{"compound": "BaAu4Sb", "space_group": "#216", "method": "DFT (PBEsol)", "atomic volume [Å^3/atom]": 21.8}
{"compound": "HfS", "space_group": "I41md", "method": "r2SCAN meta-GGA", "atomic volume [Å^3/atom]": 17.1}
{"compound": "LaScNi2Sn2", "space_group": "P-3m1", "system": "at 1 GPa", "method": "HSE06 hybrid DFT", "atomic volume [Å^3/atom]": 20.7}
{"compound": "In2GaAlP3Sb", "space_group": "#8", "method": "PBE0", "atomic volume [Å^3/atom]": 24.9}
{"compound": "SiTe2", "space_group": "#72", "method": "vdW-DF-cx", "atomic volume [Å^3/atom]": 32.1}
{"compound": "NiAs-type ScTe", "system": "-2% equibiaxial strain in (11-20)", "method": "DFT-LDA", "atomic volume [Å^3/atom]": 23.5}
{"compound": "La3Tl3SeS2Te3", "space_group": "#8", "method": "r2SCAN meta-GGA", "atomic volume [Å^3/atom]": 34.3}
{"compound": "La2ZnPdO6", "space_group": "#148", "method": "HSE06 hybrid DFT", "atomic volume [Å^3/atom]": 12.3}